Calculated properties

Formula	Case	Theory	Remark	Result
bare copper(100)	RuO4 adsorbed, 1.01 nm² periodic slab, gas held at 10 Pa	transition-state theory on rev-vdW-DF2//r2SCAN+rVV10	this method missed its lab check on desorption	log10 θ_mol,eq (fractional, non-reactive) at 250 °C 0.0
methylated amorphous SiO2 (a model of SiOCH), with 2.8 Si-CH3 and 1.4 OH per nm²	Si(NCO)4 adsorbed on a full inhibitor layer of (dimethylamino)trimethylsilane (bound by SiMe3(NMe2) + H* → SiC3H9* + C2H7N; 0.7 per nm²), 1.45 nm² cell, gas at 10 Pa	transition-state theory on optB88-vdW//r2SCAN+rVV10	not checked against measurements; one patch of a glass that a learned potential made; the slab may have a lower form; with estimated vibrations	log10 θ_mol,eq (fractional, non-reactive) at 250 °C -5.3
a-HfO2 (6.7 OH/nm²)	tetraisopropoxohafnium adsorbed on a full inhibitor layer of (dimethylamino)trimethylsilane (bound by SiMe3(NMe2) + H* → SiC3H9* + C2H7N; 2.5 per nm²), less one molecule per cell,, 1.19 nm² periodic slab, gas held at 10 Pa	transition-state theory on ωB97M-V//r2SCAN+rVV10	not checked against measurements; one patch of a glass that a learned potential made; with estimated vibrations	log10 θ_mol,eq (fractional, non-reactive) at 250 °C -3.6
Si(100)-(2×1) with Cl-Si-Si-Cl surface dimers (one Cl per dimer atom)	bis(ethylbenzene)molybdenum adsorbed, 1.18 nm² periodic slab, gas held at 10 Pa	transition-state theory on rev-vdW-DF2//r2SCAN+rVV10	not checked against measurements; a structure isn't fully relaxed; an electron probably moves on adsorption	log10 θ_mol,eq (fractional, non-reactive) at 250 °C -5.1
wurtzite CoO(0001) with 5.7 bridging OH per nm² (a model of cobalt's native oxide)	MoCl5 adsorbed on a full inhibitor layer of 3-hexyne (bound by hexyne + H* → C6H11*; 2.8 per nm²), 1.40 nm² cell, gas at 10 Pa	transition-state theory on optB88-vdW//r2SCAN+rVV10	not checked against measurements; the adsorbed precursor is ionized, so this holds only at about one per cell; this method nearly closes the oxide's gap; with estimated vibrations	log10 θ_mol,eq (fractional, non-reactive) at 400 °C -4.2
bare ruthenium(0001)	tricarbonyl(trimethylenemethane)ruthenium adsorbed on a full inhibitor layer of (3-aminopropyl)triethoxysilane (bound by APTES → SiC9H22NO3* + ½ H2; 1.3 per nm²), less one molecule per cell,, 1.57 nm² periodic slab, gas held at 10 Pa	transition-state theory on rev-vdW-DF2//r2SCAN+rVV10	not checked against measurements; with estimated vibrations	log10 θ_mol,eq (fractional, non-reactive) at 250 °C -5.7
hydroxylated ZrO2(-111) in the monoclinic phase, with 4.5 bridging OH/nm²	(2,4-dimethylpentadienyl)(ethylcyclopentadienyl)ruthenium adsorbed, 1.33 nm² periodic slab, gas held at 10 Pa	transition-state theory on r2SCAN+rVV10	not checked against measurements	log10 θ_mol,eq (fractional, non-reactive) at 250 °C -5.0
a-Si3N4 with 4.3 NH2/nm² and 4.3 NH/nm²	tetrakis(dimethylamido)hafnium adsorbed on a full inhibitor layer of octylphosphonic acid (bound by OctPO3H2 + NH2* → PC8H18O3* + NH3; 4.3 per nm²), 1.16 nm² periodic slab, gas held at 10 Pa	transition-state theory on rev-vdW-DF2//r2SCAN+rVV10	not checked against measurements; one patch of a glass that a learned potential made; the slab has a lower form; with estimated vibrations	log10 θ_mol,eq (fractional, non-reactive) at 250 °C -11.1
(2×1) oxygen-covered W(110) surface (½ ML in threefold sites)	tetrakis(dimethylamido)hafnium adsorbed on a full inhibitor layer of aniline (bound by aniline → C6H6N* + ½ H2; 3.5 per nm²), less one molecule per cell,, 1.70 nm² periodic slab, gas held at 10 Pa	transition-state theory on optB88-vdW//r2SCAN+rVV10	not checked against measurements; with estimated vibrations	log10 θ_mol,eq (fractional, non-reactive) at 250 °C -3.4
clean TiN(100)	Si2Cl6 adsorbed on a full inhibitor layer of butanethiol (bound by BuSH → C4H9S* + ½ H2; 5.6 per nm²), 1.78 nm² periodic slab, gas held at 10 Pa	transition-state theory on optB88-vdW//r2SCAN+rVV10	not checked against measurements; the reference layer relaxed to a lower form; with estimated vibrations	log10 θ_mol,eq (fractional, non-reactive) at 400 °C -9.8
N-MoO2Br* on AlN(0001) (surface Al terminated by 75% NH2 and 25% NH3), formed by reaction of MoO2Br2 with N-H* and elimination of HBr	H2 adsorbed, 1.00 nm² periodic slab, gas held at 10 Pa	transition-state theory on ωB97M-V//r2SCAN+rVV10	not checked against measurements; the polar slab has an unscreened field; the precursor's own reaction is doubtful	log10 θ_mol,eq (fractional, non-reactive) at 250 °C -7.4
a-MoO3 with 4.1 OH/nm² (Mo native oxide model)	HfCl4 adsorbed on a full inhibitor layer of pyridine (bound by pyridine → C5H4N* + H*; 2.0 per nm²), less one molecule per cell,, 1.46 nm² periodic slab, gas held at 10 Pa	transition-state theory on optB88-vdW//r2SCAN+rVV10	not checked against measurements; a better pose may have been missed; one patch of a glass that a learned potential made; with estimated vibrations	log10 θ_mol,eq (fractional, non-reactive) at 250 °C 0.0
amorphous WO3 with 4.1 OH per nm² (a model of tungsten's native oxide), carrying the product of MoO2(acac)2 → MoO2(acac)* + acac*	H2 adsorbed, 1.46 nm² periodic slab, gas held at 10 Pa	transition-state theory on ωB97M-V//r2SCAN+rVV10	not checked against measurements; one patch of a glass that a learned potential made; the precursor's own reaction is doubtful	log10 θ_mol,eq (fractional, non-reactive) at 250 °C -7.5
bare molybdenum(110)	Mo(CO)6 adsorbed on a full inhibitor layer of hexafluoroacetylacetone (enol) (bound by Hhfac → C5HO2F6* + ½ H2; 2.6 per nm²), less one molecule per cell,, 1.54 nm² periodic slab, gas held at 10 Pa	transition-state theory on rev-vdW-DF2//r2SCAN+rVV10	not checked against measurements; with estimated vibrations	log10 θ_mol,eq (fractional, non-reactive) at 250 °C -8.2
bare iridium(111)	tetrakis(dimethylamido)hafnium adsorbed, 1.02 nm² periodic slab, gas held at 10 Pa	transition-state theory on optB88-vdW//r2SCAN+rVV10	not checked against measurements	log10 θ_mol,eq (fractional, non-reactive) at 250 °C 0.0